Calculated properties

HSE06 (VASP, unrelaxed) gives a substitutional aluminum impurity at the Si₀.₅Ge₀.₅/amorphous Ti₀.₃₃(Si,Ge)0.67 junction (sample 4, atomic plane 2, germanium site 4, adjacent to 1 titanium, 3 germanium and 1 silicon atoms) a segregation energy from the bulk of -1.08 eV and a shift of the electron barrier of 0.372 eV.
PET-MAD (a learned potential, unrelaxed) gives B in a void of the film (site 1, with 2 Ti and 4 Si as neighbours) at a contact of amorphous Ti0.50Si0.50 on Si, wide sample 8 a segregation energy from the bulk of 0.255 eV.
r2SCAN (our DFT code, unrelaxed, spin orbit: False) gives In for Si in plane 2 (site 3, with 1 Ti, 1 Ge and 3 Si as neighbours) at a contact of amorphous Ti0.50(Si,Ge)0.50 on Si0.5Ge0.5, sample 10 a segregation energy from the bulk of -0.38 eV and a shift of the electron barrier of 0.153 eV.
r2SCAN (VASP, relaxed) predicts that B substituting for Si in atomic plane 3 of the interface between amorphous Ti₀.₃₃(Si,Ge)0.67 and Si₀.₅Ge₀.₅ (site 2, coordinated by 1 Ge and 3 Si, sample 4) has a segregation energy from the bulk of -0.244 eV, a shift of the electron barrier of 0.457 eV and a volume added by the dopant of -10.6 Å³.
PET-MAD (a learned potential, unrelaxed) predicts that As substituting for Si in plane 4 (site 3, 4 Si neighbors) at the a-Ti₀.₅₀Si₀.₅₀/Si interface, wide sample 1 has a segregation energy from the bulk of -0.0171 eV.
r2SCAN (VASP, relaxed) predicts that Sb replacing Ge on the amorphous side of the Ti₀.₅₀(Si,Ge)0.50/Si₀.₅Ge₀.₅ contact (site 24 of wide sample 6, 7-fold Ti coordination) has a segregation energy from the bulk of -1.08 eV, a shift of the electron barrier of 0.00682 eV and a volume added by the dopant of 5.45 Å³.
HSE06 with spin–orbit coupling predicts that Ga for Si in plane 3 (site 4, with 4 Si as neighbours) at a contact of amorphous Ti0.33Si0.67 on Si, sample 2 has a segregation energy from the bulk of -0.856 eV and a shift of the electron barrier of 0.533 eV.
r2SCAN (VASP, relaxed, force limit: 0.01) predicts that sample 14 of silicon contacted by amorphous Ti₀.₅₀Si₀.₅₀ with the Si atom at site 3 of plane 1 (adjacent to 4 Ti and 2 Si) replaced by Se has a segregation energy from the bulk of -1.52 eV, a shift of the electron barrier of -0.0209 eV and a volume added by the dopant of 3.56 Å³.
PET-MAD (a learned potential, unrelaxed) predicts that interstitial P in the amorphous film of an a-Ti₀.₅₀Si₀.₅₀/Si contact (site 1, 3 Ti and 3 Si neighbors, sample 23) has a segregation energy from the bulk of 0.405 eV.
r2SCAN (VASP, relaxed) gives Ga substituting for Si in atomic plane 3 of the interface between amorphous Ti₀.₅₀(Si,Ge)0.50 and Si₀.₅Ge₀.₅ (site 1, coordinated by 2 Ge and 2 Si, sample 10) a segregation energy from the bulk of -0.374 eV, a shift of the electron barrier of 0.347 eV and a volume added by the dopant of -1.42 Å³.
HSE06 with spin–orbit coupling gives Se for Si in plane 2 (site 2, with 2 Ge and 2 Si as neighbours) at a contact of amorphous Ti0.50(Si,Ge)0.50 on Si0.5Ge0.5, wide sample 7 a segregation energy from the bulk of -1.85 eV and a shift of the electron barrier of -0.245 eV.
PET-MAD (a learned potential, unrelaxed) predicts that substitutional Sn on Si site 10 (8 Ti and 1 Si neighbors) in the film of the amorphous Ti₀.₆₂Si₀.₃₈/Si contact (sample 2) has a segregation energy from the bulk of 1.10 eV.
r2SCAN (VASP, relaxed) gives the In-doped a-Ti₀.₃₃Si₀.₆₇/Si contact (sample 3, dopant on Si site 1 in plane 2, with 4 Si neighbors) a segregation energy from the bulk of -0.688 eV, a shift of the electron barrier of 0.110 eV and a volume added by the dopant of 0.678 Å³.
PET-MAD (a learned potential, unrelaxed) gives a substitutional sulfur impurity at the Si₀.₅Ge₀.₅/amorphous Ti₀.₅₀(Si,Ge)0.50 junction (sample 9, atomic plane 1, germanium site 3, adjacent to 2 titanium, 2 germanium and 2 silicon atoms) a segregation energy from the bulk of -1.10 eV.
r2SCAN (our DFT code, on VASP's structure) predicts that the Al-doped a-Ti₀.₅₀Si₀.₅₀/Si contact (wide sample 6, dopant on Si site 5 in plane 1, coordination: 1 Ti + 4 Si) has a segregation energy from the bulk of -1.14 eV and a shift of the electron barrier of 0.0677 eV.
PET-MAD (a learned potential, unrelaxed) predicts that P replacing Si at site 5, coordinated by 8 Ti and 1 Ge, in the amorphous layer of an a-Ti₀.₆₂(Si,Ge)0.38/Si₀.₅Ge₀.₅ contact (sample 1) has a segregation energy from the bulk of -1.09 eV.